Calculated properties

CuScO2 grown in a hydrogen ambient (10^0 bar, 1100 °C, anion share 1, Cu share 0.5) with Ca at a doping level of 10^20.4 cm⁻³ and given a post-growth anneal at 400 °C by HSE06 with PBEsol spin-orbit and vibrational shifts (remark: hydrogen from H2 or its compound with the anion, whichever gives it the lower chemical potential) => acceptor level 0.256 eV
4H polytype of SiC containing 10^19.55 Al dopant atoms/cm³ after growth at 1950 °C in a 10^−1 bar hydrogen ambient with anion share 1 by HSE06 with charged-cell correction (remark: hydrogen from H2 or its compound with the anion, whichever gives it the lower chemical potential) => acceptor level 0.213 eV
sodium-doped SnS with a dopant concentration of 10^18.7 cm⁻³, annealed at 250 °C after growth at 370 °C, an anion share of 1 and a hydrogen partial pressure of 10^0 bar by HSE (33% exact exchange) (remark: hydrogen from H2 or its compound with the anion, whichever gives it the lower chemical potential) => acceptor level 0.00140 eV
potassium-doped Cu2O with a dopant concentration of 10^18 cm⁻³, annealed at 400 °C after growth at 600 °C, an anion share of 0 and a hydrogen partial pressure of 10^−1 bar by our DFT code (r²SCAN) (remark: hydrogen from H2 or its compound with the anion, whichever gives it the lower chemical potential) => acceptor level 0.145 eV, log10 of the compensating charge per cm³ 13.69
gallium-doped GeO2 with a dopant concentration of 10^18 cm⁻³, annealed at 1300 °C after growth at 1300 °C, an anion share of 0.9 and a hydrogen partial pressure of 10^0 bar by VASP (PBEsol with hybrid band edges) (remark: hydrogen from H2 or its compound with the anion, whichever gives it the lower chemical potential) => acceptor level 0.178 eV
CuGaSe2 doped to 10^19 cm⁻³ with lithium and prepared at a growth temperature of 600 °C, a copper share of 1 and an anion share of 1 by HSE (33% exact exchange) => acceptor level 0.0408 eV
aluminum-doped 4H-SiC with a doping concentration of 10^17.8 cm⁻³, annealed at 1200 °C after growth at 1500 °C, an anion share of 1 and a hydrogen pressure of 10^−1 bar by HSE06 with charged-cell correction (remark: hydrogen from H2 or its compound with the anion, whichever gives it the lower chemical potential) => acceptor level 0.213 eV
Be-doped cubic BN (10^17.1 cm⁻³) grown at 1000 °C with an anion share of 0.1 by VASP (PBEsol with hybrid band edges) => acceptor level 0.378 eV
GaN, doped with 10^17 cm⁻³ Mg, grown at 1350 °C with anion share 1 and 10^−2 bar of hydrogen, annealed at 800 °C by HSE (33% exact exchange) (remark: hydrogen from H2 or its compound with the anion, whichever gives it the lower chemical potential) => acceptor level 0.461 eV
crystal of GaAs grown at anion share 0.6 and a temperature of 700 °C, with beryllium doping of 10^19.1 per cm³ by HSE (33% exact exchange) with PBEsol spin-orbit shift => acceptor level 0.0205 eV
cubic GaN with 30% cubic AlN, doped with 10^16 cm⁻³ Mg, grown at 1000 °C with anion share 1 by VASP (PBEsol with hybrid band edges) => acceptor level 0.222 eV
carbon-doped GaP with a dopant concentration of 10^17.75 cm⁻³, annealed at 500 °C after growth at 1000 °C, an anion share of 0 and a hydrogen pressure of 10^−2 bar by HSE (33% exact exchange) with charged-cell correction => acceptor level 0.0393 eV
AlN co-doped with 10^17 cm⁻³ Mg and 10^16 cm⁻³ P and grown at 1400 °C with an anion share of 1 by VASP (PBEsol with hybrid band edges) => acceptor level 1.22 eV
crystal of GaAs grown at anion share 0 and a temperature of 1000 °C, with germanium doping of 10^17.9 per cm³ by HSE (33% exact exchange) with charged-cell correction => acceptor level 0.0522 eV
crystal of CuI grown at anion share 0.7 and a temperature of 350 °C, with zinc doping of 10^16 per cm³ by HSE (33% exact exchange) with PBEsol spin-orbit shift => acceptor level 0.150 eV
CuGaO2, doped with 10^17.1 cm⁻³ Mg, grown at 1100 °C with anion share 0.62 and copper share 1 by VASP (PBEsol) => acceptor level 0.452 eV, log10 of the compensating charge per cm³ 17.46
gallium-doped germanium with a dopant concentration of 10^20.35 cm⁻³, grown at 900 °C under a hydrogen partial pressure of 10^−2.5 bar by HSE (25% exact exchange in Si, 33% in Ge) => acceptor level 0.00983 eV
AlN co-doped with 10^16.2 cm⁻³ Mg and 10^19 cm⁻³ In and grown at 700 °C with an anion share of 1 by VASP (PBEsol) => acceptor level 0.253 eV
magnesium-doped Ga2O3 with a dopant concentration of 10^18 cm⁻³, annealed at 950 °C after growth at 1000 °C, an anion share of 0.67 and a hydrogen partial pressure of 10^0 bar by HSE (33% exact exchange) with charged-cell correction (remark: hydrogen from H2 or its compound with the anion, whichever gives it the lower chemical potential) => acceptor level 1.25 eV
lithium-doped ZnO with a dopant concentration of 10^18.6 cm⁻³, annealed at 750 °C after growth at 800 °C, an anion share of 1 and a hydrogen partial pressure of 10^−1 bar by VASP (PBEsol with hybrid band edges) (remark: hydrogen from H2 or its compound with the anion, whichever gives it the lower chemical potential) => acceptor level 0.400 eV
crystal of GaSb grown at anion share 0.5 and a temperature of 550 °C, with zinc doping of 10^19.52 per cm³ by HSE (33% exact exchange) with PBEsol spin-orbit shift => acceptor level 0.0106 eV
InAs:Zn (47% GaAs, [Zn] = 10^17.98 cm⁻³, growth temperature 720 °C, anion share 0.57) by HSE (33% exact exchange) with PBEsol spin-orbit shift => acceptor level 0.0198 eV
beryllium-doped BAs with a dopant concentration of 10^19.6 cm⁻³, annealed at 700 °C after growth at 850 °C, an anion share of 0.5 and a hydrogen partial pressure of 10^−1 bar by HSE (25% exact exchange, 33% in cubic BN) => acceptor level 0.0488 eV
AlN:Mg (6% GaN, [Mg] = 10^16.2 cm⁻³, growth temperature 1200 °C, anion share 1) by HSE (33% exact exchange) => acceptor level 0.882 eV
crystal of SnO grown at anion share 1 and a temperature of 295 °C, with sodium doping of 10^17 per cm³ by HSE (33% exact exchange) with charged-cell correction => acceptor level 0.0606 eV
crystal of SnSe grown at anion share 1 and a temperature of 345 °C, with sodium doping of 10^18.93 per cm³ by HSE (33% exact exchange) with charged-cell correction => acceptor level 0.00300 eV
AlN–GaN alloy (2% GaN) doped with Mg to 10^16.2 cm⁻³, grown at 1250 °C, anion share 1 and a hydrogen partial pressure of 10^0 bar, with a post-growth anneal at 1250 °C by VASP (PBEsol with hybrid band edges) (remark: hydrogen from H2 or its compound with the anion, whichever gives it the lower chemical potential) => acceptor level 1.20 eV
crystal of ZnTe grown at anion share 1 and a temperature of 1000 °C, with lithium doping of 10^19.5 per cm³ by HSE (33% exact exchange) => acceptor level 0.0447 eV
CuInSe2 doped to 10^19 cm⁻³ with cadmium and prepared at a growth temperature of 850 °C, a copper share of 1 and an anion share of 1 by our DFT code (r²SCAN) => acceptor level 0.0386 eV
crystal of WS2 grown at anion share 0.8 and a temperature of 1100 °C, with niobium doping of 10^20.6 per cm³ by HSE06 with PBEsol spin-orbit shift => acceptor level 0.177 eV
ZnTe, doped with 10^16.7 cm⁻³ Cu, grown at 925 °C with anion share 0.79 by HSE (33% exact exchange) with PBEsol spin-orbit shift => acceptor level 0.0978 eV
crystal of SnO grown at anion share 1 and a temperature of 450 °C, with thallium doping of 10^17.5 per cm³ by HSE (33% exact exchange) with charged-cell correction => acceptor level 0.0606 eV